Au3 Ge1 Sr2 (R-3m, No. 166) by r²SCAN+rVV10 => calculated band gap 0.0 eV
C2 N2 Nb3 Zr1 (P3m1, No. 156) by r²SCAN => calculated band gap 0.0 eV
Cd1 Pb6 S1 Te6 (R3m, No. 160), +0.75% biaxial strain in the (0001) plane by PBEsol => calculated band gap 0.5 eV
Ca2 La1 O6 Ta1 (R-3, No. 148), on the lattice of Sr2LaTaO6 by DD-RSH-CAM+SOC => calculated band gap 6.4 eV
fluorite cerium dioxide, +1.5% uniaxial strain along [001] by M05 => calculated band gap 4.4 eV; vs observed: unstrained CeO2 (Fm-3m): band gap = 3.2 eV (approximate value)
HfV5 (Cmmm) by PBEsol+DMFT => calculated band gap 0.0 eV
SrSe (strontium selenide) (R3m, No. 160) by HSE06 => calculated band gap 3.2 eV; vs observed: SrSe (NaCl type, Fm-3m): optical gap = 3.73 eV (300 K, absorption edge)
Mg2 N2 Ni1 (C2/m, No. 12) by HSE06 (remark: doubtful) => calculated band gap 0.9 eV
H3 Nb2 S6 Ta1 (Cm, No. 8), on the lattice of TaNb2Se6H3 by DSH => calculated band gap 2.5 eV
Cd1 Cl6 Rb2 Sr1 (Fm-3m, No. 225), on the lattice of Cs2SrCdCl6 by HSE06 => calculated band gap 5.5 eV
α-arsenic selenide, +2.25% biaxial strain in the (010) plane, other dimensions held by HSE06+D3(BJ) => calculated band gap 2.1 eV; vs observed: unstrained As2Se3 (monoclinic, P21/c): optical gap = 2.0 eV (single crystal, 10 K, direct-transition fit to absorption edge)
Ba1 Ge1 Te2 (R-3m, No. 166) by TASK => calculated band gap 2.1 eV